DFT results

Ti3Ga/HfSiO4 gate stack
functional: r²SCAN
remark: a learned potential made the glass; this method failed a lab check: effective work function on HfO₂
effective metal work function: 3.87 eV

Pd3Ti on amorphous ZrO2
functional: r²SCAN
remark: a learned potential made the glass; this method failed a lab check: effective work function on HfO₂
effective metal work function: 4.23 eV

Ba on amorphous HfO2
functional: r²SCAN
remark: a learned potential made the glass; this method failed a lab check: effective work function on HfO₂
effective metal work function: 3.30 eV

AlZr on amorphous SiO2
functional: r²SCAN
remark: a learned potential made the glass
effective metal work function: 3.79 eV
vacuum WF of the gate electrode with the dielectric removed: 3.85 eV
unrelaxed work of separation: 1.10 J/m^2

PtSi/Al2O3 gate stack
functional: r²SCAN
remark: a learned potential made the glass; this method failed a lab check: effective work function on HfO₂
effective metal work function: 4.49 eV

AuMo/Al2O3 gate stack
functional: r²SCAN
remark: a learned potential made the glass; this method failed a lab check: effective work function on HfO₂
effective metal work function: 4.46 eV

CaLa on amorphous HfO2
functional: r²SCAN
remark: a learned potential made the glass; this method failed a lab check: effective work function on HfO₂
effective metal work function: 3.30 eV

Ir3Ta on amorphous Al2O3
functional: r²SCAN
remark: a learned potential made the glass; this method failed a lab check: effective work function on HfO₂
effective metal work function: 4.76 eV